Computed values

compound	symmetry	theory	result
IrLaSi	P2_13	DFT-r2SCAN	interband ε2 (0.5 eV) 28; interband ε2 (0.75 eV) 27; interband ε2 (1 eV) 26; interband ε2 (1.25 eV) 28; interband ε2 (1.5 eV) 29; interband ε2 (2 eV) 19
Ga2Sc6CO	P4/mmm	DFT-r2SCAN	interband ε2 (0.5 eV) 6.0; interband ε2 (0.75 eV) 4.2; interband ε2 (1 eV) 6.0; interband ε2 (1.25 eV) 11; interband ε2 (1.5 eV) 23; interband ε2 (2 eV) 22
Sn2RuSc2	C2/m	DFT-r2SCAN	interband ε2 (0.5 eV) 44; interband ε2 (0.75 eV) 32; interband ε2 (1 eV) 28; interband ε2 (1.25 eV) 27; interband ε2 (1.5 eV) 23; interband ε2 (2 eV) 19
Pd4Ni2P3	Amm2	DFT-r2SCAN	interband ε2 (0.5 eV) 52; interband ε2 (0.75 eV) 28; interband ε2 (1 eV) 23; interband ε2 (1.25 eV) 24; interband ε2 (1.5 eV) 21; interband ε2 (2 eV) 18
Sn7Ca	Fm-3m	DFT-r2SCAN	interband ε2 (3 eV) 6.7; interband ε2 (5 eV) 2.9
CuYb2Ge6	Amm2	DFT-r2SCAN	interband ε2 (3 eV) 15; interband ε2 (5 eV) 8.4
Ag2Al3	P-1	DFT-r2SCAN	interband ε2 (0.5 eV) 152; interband ε2 (0.75 eV) 78; interband ε2 (1 eV) 56; interband ε2 (1.25 eV) 37; interband ε2 (1.5 eV) 27; interband ε2 (2 eV) 18
InZn3Ag4	Immm	DFT-r2SCAN	interband ε2 (0.5 eV) 78; interband ε2 (0.75 eV) 65; interband ε2 (1 eV) 26; interband ε2 (1.25 eV) 24; interband ε2 (1.5 eV) 25; interband ε2 (2 eV) 23
RuCoP4	P2/m	DFT-r2SCAN	interband ε2 (3 eV) 14; interband ε2 (5 eV) 18
Y5CaSb6	C2/m	r2SCAN+rVV10	interband ε2 (3 eV) 9.2; interband ε2 (5 eV) 9.5
PtLaCaSr2	P4/mmm	DFT-r2SCAN	interband ε2 (3 eV) 5.3; interband ε2 (5 eV) 3.1
mercury selenide (HgSe)	Pm-3n	r2SCAN+rVV10	interband ε2 (0.5 eV) 4.4; interband ε2 (0.75 eV) 4.1; interband ε2 (1 eV) 3.9; interband ε2 (1.25 eV) 3.9; interband ε2 (1.5 eV) 4.1; interband ε2 (2 eV) 5.8
Ga2AuCuCa	I-4m2	DFT-r2SCAN	interband ε2 (0.5 eV) 52; interband ε2 (0.75 eV) 27; interband ε2 (1 eV) 27; interband ε2 (1.25 eV) 16; interband ε2 (1.5 eV) 12; interband ε2 (2 eV) 11
YIrCuSi2	I-4m2	DFT-r2SCAN	interband ε2 (3 eV) 9.9; interband ε2 (5 eV) 8.0
Al3PdIr2	P4/mmm	DFT-r2SCAN	interband ε2 (0.5 eV) 41; interband ε2 (0.75 eV) 27; interband ε2 (1 eV) 23; interband ε2 (1.25 eV) 25; interband ε2 (1.5 eV) 22; interband ε2 (2 eV) 10
InPdMgSc	F-43m	DFT-r2SCAN	interband ε2 (0.5 eV) 22; interband ε2 (0.75 eV) 52; interband ε2 (1 eV) 37; interband ε2 (1.25 eV) 18; interband ε2 (1.5 eV) 9.8; interband ε2 (2 eV) 7.0
FeMgGe	P4/nmm	DFT-r2SCAN	interband ε2 (0.5 eV) 27; interband ε2 (0.75 eV) 20; interband ε2 (1 eV) 20; interband ε2 (1.25 eV) 24; interband ε2 (1.5 eV) 20; interband ε2 (2 eV) 11
YSb2	Cmce	r2SCAN+rVV10	interband ε2 (3 eV) 15; interband ε2 (5 eV) 9.4
GaCo2Ca	R-3m	DFT-r2SCAN	interband ε2 (0.5 eV) 2.2; interband ε2 (0.75 eV) 5.2; interband ε2 (1 eV) 11; interband ε2 (1.25 eV) 20; interband ε2 (1.5 eV) 23; interband ε2 (2 eV) 12
Sn5Yb3	Cmcm	DFT-r2SCAN	interband ε2 (3 eV) 14; interband ε2 (5 eV) 7.4
Ru4Cu3SrO12	Im-3	DFT-r2SCAN	interband ε2 (0.5 eV) 34; interband ε2 (0.75 eV) 11; interband ε2 (1 eV) 5.2; interband ε2 (1.25 eV) 4.3; interband ε2 (1.5 eV) 6.5; interband ε2 (2 eV) 6.1
Ti5P3	P6_3/mcm	DFT-r2SCAN	interband ε2 (0.5 eV) 68; interband ε2 (0.75 eV) 49; interband ε2 (1 eV) 41; interband ε2 (1.25 eV) 36; interband ε2 (1.5 eV) 31; interband ε2 (2 eV) 20
CuRhSrAs2	I-4m2	DFT-r2SCAN	interband ε2 (0.5 eV) 55; interband ε2 (0.75 eV) 38; interband ε2 (1 eV) 23; interband ε2 (1.25 eV) 26; interband ε2 (1.5 eV) 14; interband ε2 (2 eV) 7.7
Fe2MnCr	F-43m	DFT-r2SCAN	interband ε2 (0.5 eV) 44; interband ε2 (0.75 eV) 40; interband ε2 (1 eV) 47; interband ε2 (1.25 eV) 44; interband ε2 (1.5 eV) 37; interband ε2 (2 eV) 26
ThAu2Hg	Fm-3m	DFT-r2SCAN	interband ε2 (3 eV) 9.7; interband ε2 (5 eV) 8.2
NiZr2	Pnma	DFT-r2SCAN	interband ε2 (3 eV) 20; interband ε2 (5 eV) 9.9
RhY6P2S3	C2/m	DFT-r2SCAN	interband ε2 (3 eV) 7.0; interband ε2 (5 eV) 7.5
InSb2Se3	P-3m1	r2SCAN+rVV10	interband ε2 (3 eV) 21; interband ε2 (5 eV) 5.8
RhRuScSb	F-43m	DFT-r2SCAN	interband ε2 (0.5 eV) 9.8; interband ε2 (0.75 eV) 9.0; interband ε2 (1 eV) 10; interband ε2 (1.25 eV) 8.8; interband ε2 (1.5 eV) 13; interband ε2 (2 eV) 20
ScGa2	I41/amd	DFT-r2SCAN	interband ε2 (3 eV) 15; interband ε2 (5 eV) 11
In2MgSc	P4/mmm	DFT-r2SCAN	interband ε2 (0.5 eV) 24; interband ε2 (0.75 eV) 21; interband ε2 (1 eV) 20; interband ε2 (1.25 eV) 20; interband ε2 (1.5 eV) 34; interband ε2 (2 eV) 29
PdTeSe	P2_1/m	DFT-r2SCAN	interband ε2 (3 eV) 7.9; interband ε2 (5 eV) 2.8